- YAuGa (P6₃/mmc): DFT (LDA) density of electronic states g(E) within roughly 0.2 eV on either side of the Fermi level 0.444 states/eV per atom
- MnPd₂ (C2/m): WC (remark: not the ground state) density of electronic states g(E) within roughly 0.2 eV on either side of the Fermi level 0.474 states/eV per atom, spin polarization near EF -3.87 %, maximum site-projected spin moment 4.067 μB; vs experimental value: MnPd2 (orthorhombic, Pnma): ordered moment = 4 μB (powder, for Mn, sample with 32 at% Mn, neutron diffraction)